Calculations on an H atom (neighbours In at 1.89 Å (which has 4 O), In at 1.98 Å (5 O); nearest O at 2.57 and 2.62 Å) at interstitial H (charge -1; as H on metal; nearest metals In at 1.9 Å, In at 2.0 Å, Ga at 3.2 Å, Ga at 3.3 Å and Ga at 3.4 Å) in amorphous-phase InGaZnO4 with LAK on r2SCAN geometries (remark: such values missed their lab check, which had only other elements; a learned potential made the glass; usually not the lowest form at this charge; includes a lasting rearrangement of the glass) yield a ²H C_Q of 0.063 MHz and an asymmetry parameter of the nuclear quadrupole interaction of 0.16.